{"compound": "ordered Ge0.5Si0.5O2(110) slab", "space_group": "C222_1, No. 20", "system": "film 10.2 angstroms in thickness", "method": "GGA-PBE", "conduction band minimum below the vacuum level [eV]": 4.41}
{"compound": "Al2 Nb1 Ru4 Ti1", "space_group": "P4/mmm, No. 123", "system": "v_Nb[0], 32 atoms per supercell, pure elements as reference", "method": "GGA-PBEsol", "formation energy [eV]": 4.84}
{"compound": "alpha-quartz SiO2(0001) slab", "space_group": "P3_121, No. 152", "system": "film 5.5 angstroms in thickness", "method": "GGA-PBE", "conduction band minimum below the vacuum level [eV]": 4.71, "experiment": "SiO2 (phase not stated): electron affinity = 0.9 eV"}
{"compound": "Sn2SSe", "space_group": "Pmn21", "system": "(100) surface, 4.1 Å film", "method": "GGA-PBEsol", "ionization energy [eV]": 4.86}